DFT results

H6 Ru1 Sr1 Zn1 [R3m]
functional: OFR2
mean electron mass: 0.87 m_e

Ca1 Cs1 F4 Tl1 [I4mm]
functional: AK13
mean electron mass: 1.06 m_e

HgPbCl6 [R-3]
functional: optB88-vdW
mean electron mass: 0.28 m_e

ordered InGaTe₀.₅S₂.₅ [Cm]
functional: PBEsol+D3(BJ)
mean electron mass: 0.17 m_e

ordered CoSbTe₀.₂₅Se₀.₇₅ [R3]
functional: optB88-vdW+U
mean electron mass: 2.96 m_e

Cl2 H1 La1 [R3m]
functional: PBEsol+D3
remark: doubtful
mean electron mass: 1.94 m_e

Hg1 I3 Sb1 Zn2 [Pm]
functional: PBEsol
remark: doubtful: the gap is so narrow that the bands may be inverted
mean electron mass: 0.08 m_e

Cu3 O1 Rb1 Se1 [P3m1]
functional: r2SCAN
mean electron mass: 0.49 m_e